Simulation summary

Q: What does PBEsol give for a neutral In monovacancy (VIn) in Fe6ZnInN2 [Fm-3m] (40-atom simulation cell)?
A: The density of states within about 0.4 eV of the Fermi energy is 1.002 states/eV per atom, the spin polarization near the Fermi level is -22.27 %, the total magnetization of the cell is 35.61 μB and the largest atomic spin magnetic moment is 1.633 μB.

Q: What does PBEsol give for Zr8CN2 [C2/m]?
A: The density of states within about 0.4 eV of the Fermi energy is 0.693 states/eV per atom.

Q: What does LDA give for Sr4FeCo3N8 [Cm]?
A: The density of states within about 0.4 eV of the Fermi energy is 0.620 states/eV per atom.

Task: estimate the r²SCAN result for a neutral Y interstitial in Mg3Y3CuZnGa [P3] (27-atom cell).
Answer: density of states within about 0.4 eV of the Fermi energy 0.600 states/eV per atom